Calculated properties

Compound  Space group  System  Functional  Remark  Result
Cl substituting for Al at the Σ3 (111)[1-10] symmetric tilt grain boundary in CsCl-type NiAl  -  7.04 solute atoms per nm²  r2SCAN meta-GGA  the solute changed the boundary's structure; the solute may have parted the grains  shortest Cl-Ni distance 2.22 Å; Bader charge of the Cl solute -0.63 e; expansion normal to the boundary, relative to the clean one 1.88 Å
orthorhombic NiSi  Pnma  interstitial Cl atom, most stable site, Cl takes a site of Si and pushes that atom out, Cl next to 6 Ni and 3 Si, one Si atom moved from its own site to a site of Ni, host Ni displaced off the lattice sites  r2SCAN meta-GGA  -  shortest Cl-Ni distance 2.34 Å; shortest Cl-Si distance 2.64 Å; distance of Cl from the nearest ideal Si site (a vacated one) 0.07 Å